First-principles data

At the r2SCAN+rVV10 level, BiAs (Fm-3m) shows a net magnetization of 0.00 μB per atom.
At the r2SCAN+rVV10 level, Cu2AgP2 (P1) shows an atomic volume of 15.3 Å³/atom.
At the r²SCAN level, a (1 1 0)-oriented Tl2BaGeTe4 surface (I-42m) (remark: may be polar) shows a surface formation energy of 0.35 J/m2.
At the r²SCAN level, Mn3CTe (P-4m2) shows a largest site-resolved magnetic moment of 3.67 μ_B, a saturation magnetisation μ_0M_s of 0.00 T, a magnitude of the spin polarization at the Fermi level of 0.00 % and a magnetic energy difference ΔE = E_other − EFM (lowest-energy other order) of -318 meV per magnetic atom.
According to r²SCAN, a (2 0 1)-oriented LiFeCr4S8 surface (P-1) has a surface formation energy of 0.60 J/m2.
At the r²SCAN level, Ca3ScPS3 (P4/mmm) shows a net magnetization of 0.00 μB per atom.
At the r2SCAN+rVV10 level, NaHgAs (Cmcm) shows a crystal density of 6.42 g/cm3, a ΔE vs. competing phases of 38 meV/atom and a cohesive energy Ec of 1.95 eV per atom.
At the r²SCAN level, Zn3In2N4 (P42/nmc) shows a net magnetization of 0.00 μB per atom.
At the r2SCANh level, V(AsO3)(O2) (Cc) shows a computed direct band gap of 2.68 eV, a crystal density of 3.10 g/cm3 and a ΔE vs. competing phases of 364 meV/atom.
According to r2SCAN+rVV10, CaSn2 (P63/mmc) has a bulk modulus of 40 GPa.
According to r²SCAN, NiPtCu (I4mm) has a crystal density of 13.97 g/cm3, a ΔE vs. competing phases of 87 meV/atom, a cohesive energy Ec of 4.79 eV per atom and a total density of states (TDOS) at EF of 0.93 per eV per atom.
At the r²SCAN level, a (2 1 1)-oriented Ni2B surface (I4/mcm) (spin-unpolarized) shows a surface formation energy of 2.41 J/m2.